DFT results

r2SCAN meta-GGA run on Sr2Pt3ZnGa4 (P-4m2, No. 115) finished: Pt 5d orbital occupancy per atom = 9.1, centroid of the occupied Pt 5d PDOS (EF = 0) = -3.48 eV, Zn 3d orbital occupancy per atom = 10, centroid of the occupied Zn 3d PDOS (EF = 0) = -7.61 eV, Ga 4s orbital occupancy per atom = 1.4, centroid of the occupied Ga 4s PDOS (EF = 0) = -6.57 eV
r2SCAN+U run on Cu3CoCl2F6 (C2/m, No. 12) finished: Cu 3d orbital occupancy per atom = 9.2, Cu 3d-band center vs. VBM (occupied states) = -3.81 eV, Co 3d orbital occupancy per atom = 7.1, Co 3d-band center vs. VBM (occupied states) = -2.12 eV, Cl 3p orbital occupancy per atom = 5.5, Cl 3p-band center vs. VBM (occupied states) = -2.55 eV
r2SCAN+rVV10 run on KSrSbS4 (P21/m, No. 11) finished: K 3p orbital occupancy per atom = 6.0, K 3p-band center vs. VBM (occupied states) = -12.79 eV, Sb 5s orbital occupancy per atom = 1.3, Sb 5s-band center vs. VBM (occupied states) = -10.50 eV, Sb 5p orbital occupancy per atom = 2.6, S 3p orbital occupancy per atom = 4.9
r2SCAN meta-GGA run on YGaGe (I41md, No. 109) finished: Ge 4s orbital occupancy per atom = 1.2, centroid of the occupied Ge 4s PDOS (EF = 0) = -10.11 eV, Ge 4p orbital occupancy per atom = 3.0, centroid of the occupied Ge 4p PDOS (EF = 0) = -4.05 eV
r2SCAN+rVV10 run on C13H15NO6 (P-1, No. 2) finished: C 2p orbital occupancy per atom = 2.6, C 2p-band center vs. VBM (occupied states) = -4.48 eV, H 1s orbital occupancy per atom = 0.6, H 1s-band center vs. VBM (occupied states) = -5.70 eV, O 2p orbital occupancy per atom = 4.6, O 2p-band center vs. VBM (occupied states) = -3.47 eV
r2SCAN meta-GGA run on Y4Rh2Ir (R-3m) finished: Y 4d orbital occupancy per atom = 2.0, centroid of the occupied Y 4d PDOS (EF = 0) = -2.16 eV, Rh 4d orbital occupancy per atom = 8.4, centroid of the occupied Rh 4d PDOS (EF = 0) = -2.36 eV, Ir 5d orbital occupancy per atom = 8.1, centroid of the occupied Ir 5d PDOS (EF = 0) = -2.51 eV
r2SCAN meta-GGA run on Sr3LaRhO6 (R-3c, No. 167) finished: O 2p orbital occupancy per atom = 5.1, O 2p-band center vs. VBM (occupied states) = -2.87 eV
r2SCAN+U run on Ba3Cr2ZrO9 (C2) finished: O 2p orbital occupancy per atom = 5.1, O 2p-band center vs. VBM (occupied states) = -2.45 eV
r2SCAN meta-GGA run on Pd9InBi2 (P4/mmm, No. 123) finished: Bi 6s orbital occupancy per atom = 1.7, centroid of the occupied Bi 6s PDOS (EF = 0) = -11.48 eV, Bi 6p orbital occupancy per atom = 2.9, centroid of the occupied Bi 6p PDOS (EF = 0) = -4.80 eV
r2SCAN meta-GGA run on TlSr2Nb3O10 (P4/mmm, No. 123) finished: Tl 6s orbital occupancy per atom = 1.9, Tl 6s-band center vs. VBM (occupied states) = -2.89 eV, Tl 6p orbital occupancy per atom = 0.4, Tl 6p-band center vs. VBM (occupied states) = -2.78 eV, Nb 4d orbital occupancy per atom = 2.6, Nb 4d-band center vs. VBM (occupied states) = -3.59 eV
r2SCAN+rVV10 run on C10H14O3Se (P-1) finished: Se 4p orbital occupancy per atom = 4.1, Se 4p-band center vs. VBM (occupied states) = -1.57 eV
r2SCAN meta-GGA run on Ce2TcNi3Si4 (P-4m2, No. 115) finished: Ni 3d orbital occupancy per atom = 8.8, centroid of the occupied Ni 3d PDOS (EF = 0) = -2.38 eV, Si 3p orbital occupancy per atom = 2.8, centroid of the occupied Si 3p PDOS (EF = 0) = -3.34 eV
r2SCAN meta-GGA run on Y2Cu4AgGa3 (P-4m2, No. 115) finished: Y 4d orbital occupancy per atom = 2.0, centroid of the occupied Y 4d PDOS (EF = 0) = -2.31 eV, Cu 3d orbital occupancy per atom = 9.7, centroid of the occupied Cu 3d PDOS (EF = 0) = -3.27 eV, Ag 4d orbital occupancy per atom = 9.8, centroid of the occupied Ag 4d PDOS (EF = 0) = -5.29 eV
r2SCAN+U run on TlNiCo3O8 (C2/m) finished: Co 3d orbital occupancy per atom = 7.1, Co 3d-band center vs. VBM (occupied states) = -2.59 eV, O 2p orbital occupancy per atom = 4.9, O 2p-band center vs. VBM (occupied states) = -3.43 eV
r2SCAN meta-GGA run on SrPd7Sb2P2 (C2/m, No. 12) finished: Pd 4d orbital occupancy per atom = 9.3, centroid of the occupied Pd 4d PDOS (EF = 0) = -3.42 eV, Sb 5s orbital occupancy per atom = 1.7, centroid of the occupied Sb 5s PDOS (EF = 0) = -9.65 eV, Sb 5p orbital occupancy per atom = 3.2, centroid of the occupied Sb 5p PDOS (EF = 0) = -4.03 eV
r2SCAN meta-GGA run on Gd2GaGe (Amm2, No. 38) finished: Gd 5d orbital occupancy per atom = 2.1, centroid of the occupied Gd 5d PDOS (EF = 0) = -1.97 eV, Gd 4f orbital occupancy per atom = 7.0, centroid of the occupied Gd 4f PDOS (EF = 0) = -5.42 eV, Ga 4s orbital occupancy per atom = 1.1, centroid of the occupied Ga 4s PDOS (EF = 0) = -6.33 eV
r2SCAN meta-GGA run on Sr2PdGa3 (Pmm2, No. 25) finished: Pd 4d orbital occupancy per atom = 9.5, centroid of the occupied Pd 4d PDOS (EF = 0) = -2.97 eV, Ga 4s orbital occupancy per atom = 1.3, centroid of the occupied Ga 4s PDOS (EF = 0) = -6.28 eV, Ga 4p orbital occupancy per atom = 2.5, centroid of the occupied Ga 4p PDOS (EF = 0) = -2.02 eV
r2SCAN meta-GGA run on YSc2GeC (P4/mmm, No. 123) finished: Y 4d orbital occupancy per atom = 2.1, Sc 3d orbital occupancy per atom = 1.8, centroid of the occupied Sc 3d PDOS (EF = 0) = -2.39 eV, Ge 4s orbital occupancy per atom = 1.4, centroid of the occupied Ge 4s PDOS (EF = 0) = -8.76 eV, Ge 4p orbital occupancy per atom = 3.3
r2SCAN meta-GGA run on ZnGa5Bi (P4/mmm, No. 123) finished: Zn 3d orbital occupancy per atom = 9.9, centroid of the occupied Zn 3d PDOS (EF = 0) = -7.87 eV, Ga 4s orbital occupancy per atom = 1.3, centroid of the occupied Ga 4s PDOS (EF = 0) = -5.60 eV, Ga 4p orbital occupancy per atom = 2.0, centroid of the occupied Ga 4p PDOS (EF = 0) = -4.28 eV
r2SCAN meta-GGA run on Pr3Tl (Pm-3m, No. 221) finished: Pr 5d orbital occupancy per atom = 2.2, centroid of the occupied Pr 5d PDOS (EF = 0) = -1.06 eV, Tl 6s orbital occupancy per atom = 1.3, centroid of the occupied Tl 6s PDOS (EF = 0) = -6.50 eV, Tl 6p orbital occupancy per atom = 2.3, centroid of the occupied Tl 6p PDOS (EF = 0) = -1.31 eV
r2SCAN meta-GGA run on BaOsGa3 (Pm-3m, No. 221) finished: Ba 5p orbital occupancy per atom = 5.9, centroid of the occupied Ba 5p PDOS (EF = 0) = -14.29 eV, Os 5d orbital occupancy per atom = 7.2, centroid of the occupied Os 5d PDOS (EF = 0) = -3.37 eV, Ga 4s orbital occupancy per atom = 1.3, centroid of the occupied Ga 4s PDOS (EF = 0) = -6.79 eV
r2SCAN+U run on RbMnCrF6 (P312) finished: Rb 4p orbital occupancy per atom = 6.0, Rb 4p-band center vs. VBM (occupied states) = -8.82 eV, Mn 3d orbital occupancy per atom = 5.1, Mn 3d-band center vs. VBM (occupied states) = -1.62 eV, Cr 3d orbital occupancy per atom = 3.9, Cr 3d-band center vs. VBM (occupied states) = -2.50 eV
r2SCAN meta-GGA run on Ca2Ni4SnSi (P-3m1) finished: Si 3p orbital occupancy per atom = 3.5, centroid of the occupied Si 3p PDOS (EF = 0) = -3.32 eV
r2SCAN+U run on Rb3CrF6 (Fm-3m) finished: Rb 4p orbital occupancy per atom = 6.0, Rb 4p-band center vs. VBM (occupied states) = -9.53 eV, Cr 3d orbital occupancy per atom = 3.9, Cr 3d-band center vs. VBM (occupied states) = -1.97 eV, F 2p orbital occupancy per atom = 5.7, F 2p-band center vs. VBM (occupied states) = -3.44 eV